Task: estimate the GGA-PBEsol result for Rh3Hf (R-3m).
Answer: density of states within about 0.4 eV of the Fermi energy 0.913 states/eV per atom and highest Γ-point phonon frequency of the simulation cell 233.7 cm^-1

Q: What does HISS give for AgZn3Mg2Sr2Si4 (Cm)?
A: The density of states within about 0.4 eV of the Fermi energy is 0.188 states/eV per atom.